Computed values

zinc-blende beryllium telluride, +1.2% uniaxial strain along [110] by DFT-r2SCAN => me* 0.37 mₑ
KAlSTe (#24) by DFT-r2SCAN => me* 0.33 mₑ
RhC6N6H3 (#162), on the lattice of CoC6N6H3 by DFT-PBEsol => me* 1.46 mₑ
6H-Ba4Ta2O9 (#176), at 4 GPa by DFT-r2SCAN => me* 1.01 mₑ
K4AuI2Cl (#2) by PBEsol+D3 => me* 0.65 mₑ
SnSe (tin selenide) (#11), -1% uniaxial strain along [100] by r²SCAN+rVV10 => me* 0.19 mₑ
Ag4TeO4S (#198), at 5 GPa by DFT-PBEsol => me* 0.34 mₑ
Ga2TeS (R3m) by sX-LDA => me* 0.19 mₑ
Cs3RbSe2 (Fmmm) by DFT (LDA) => me* 0.41 mₑ
K2AlGaS4 (#5), on the lattice of Rb2AlGaS4 by DFT (LDA) (remark: doubtful: this method may have relaxed the cell to another structure than the given one) => me* 0.36 mₑ
reidite (zirconium silicate) (#88) by LAK (remark: doubtful) => me* 3.88 mₑ
K2Li2HfSe4 (#12) by DFT-HSE06 (remark: doubtful) => me* 0.46 mₑ